Computed values

| Compound | Functional | Average DOS within approximately ±0.4 eV of the Fermi level [states/eV per atom] |
|---|---|---|
| NaCl-type ScSe | PBEsol | 0.575 |